DFT results

| compound | space group | functional | result |
|---|---|---|---|
| monoclinic InNi2Tm4Ge4 | #12 | r2SCAN | E_f -0.85 eV/atom |
| monoclinic CsInF4·2H2O | #15 | r²SCAN with spin–orbit coupling | valence-band spin splitting 0.00 meV; VB spin-splitting coefficient α 0.00 eV Å; spin splitting ΔCB 0.00 meV; k-linear conduction-band spin-splitting coefficient 0.00 eV Å |
| monoclinic Zn3AuZr | #11 | r2SCAN | interband ε2 at 3 eV 15; interband ε2 at 5 eV 10 |
| monoclinic Co3TiP2 | #12 | r2SCAN | dNN(Co–P) 2.09 Å; dNN(Ti–P) 2.61 Å; dNN(Ti–Co) 2.63 Å |
| monoclinic Ba4GeI4 | #12 | r²SCAN+rVV10 | conduction-band effective mass along b 0.32 m₀; electron mass 4° off the [10−1] direction 0.42 m₀; electron effective mass along a direction 21° from the reciprocal axis c* 1.3 m₀ |
| trigonal NbCrPbO6 | #163 | r²SCAN+U | hole effective mass in the ab plane 18 m₀; hole mass parallel to the c-axis 5.5 m₀ |
| trigonal AuSbTe | #156 | r²SCAN+rVV10 | unscreened Drude plasma energy 6.45 eV; lowest-energy plasmon 16.03 eV; quasi-static Q_LSPR (−ε1/ε2) at 633 nm 1.4; fraction of incident sunlight absorbed by an opaque specimen 17 %; light transmittance τv of a 10 nm layer 16 %; width of the energy range where the principal components of Re ε differ in sign 0.00 eV |
| rhombohedral MoV3Zr2 | #166 | r2SCAN | reflectivity (450 nm) 62 %; reflectivity (550 nm) 64 %; reflectivity (633 nm) 62 %; reflectivity (650 nm) 62 % |